Compound  Space group  Method  Remark  Formation energy referenced to the P-3m1 phases of Cs2TaCl6 and Tl2TaCl6 [meV per atom]
CsTlTaCl6  P3m1  LDA  doubtful: the cell and its end members may not have kept one structure  3.785